First-principles data

Task: estimate the DFT (r2SCAN) result for the (010) surface of orthorhombic BeSiN2 [Pna21] (8.6 Å film).
Answer: electron affinity 2.69 eV

Q: What does TPSS give for the (11-20) surface of Zn3S2Se [P3m1] (3.9 Å film)?
A: The electron affinity is 3.05 eV.

Task: estimate the hybrid DFT (HSE06) result for the (11-20) surface of Ge5S2Se2Te [R3m] (3.9 Å film).
Answer: electron affinity 3.73 eV

Q: What does DFT (r2SCAN) give for the (001) surface of BaZnCl4 [Pbcn] (3.4 Å film)?
A: The electron affinity is 2.28 eV.

Task: estimate the TPSS result for the (110) surface of Rb3TaSe2Po2 [Fmm2] (21.2 Å film).
Answer: electron affinity 3.16 eV

Task: estimate the hybrid DFT (HSE06) result for a (010) film of FrLi2As (about 14 Å thick (on the ordered crystal's own axes)).
Answer: electron affinity 1.79 eV

Task: estimate the hybrid DFT (HSE06) result for the (001) surface of CsAuTe [Pmma] (14.5 Å film).
Answer: electron affinity 1.95 eV

Task: estimate the WC result for the (010) surface of SrLaAgSTe2 [Cmcm] (7.2 Å film).
Answer: electron affinity 2.62 eV

Q: What does HISS give for a 2D form of mercuric iodide?
A: The electron affinity is 4.15 eV.

Q: What does DFT (LDA) give for the (010) surface of CsZnInP2 [C2/m] (8.3 Å film)?
A: The electron affinity is 2.99 eV.

Task: estimate the r2SCAN+rVV10 result for the (110) surface of CsLiSeO4 [F-43m] (14.4 Å film).
Answer: electron affinity 2.58 eV

Task: estimate the GAM result for the (001) surface of K2TeBr4I2 [C2/m] (19.3 Å film).
Answer: electron affinity 3.78 eV

Task: estimate the hybrid DFT (HSE06) result for the (100) surface of Mg2Cd2HgTe5 [Imm2] (6.9 Å film).
Answer: electron affinity 3.40 eV

Q: What does DFT (r2SCAN) give for the (100) surface of Mg5S4Se [I4/mmm] (7.4 Å film)?
A: The electron affinity is 3.12 eV.

Task: estimate the r2SCAN+rVV10 result for the (010) surface of σ-nickel(II) pyrophosphate (4.9 Å film) (remark: not the ground state).
Answer: electron affinity 5.17 eV

Task: estimate the EV93 result for the (11-20) surface of La2CoAlO6 [R-3] (8.0 Å film).
Answer: electron affinity 3.96 eV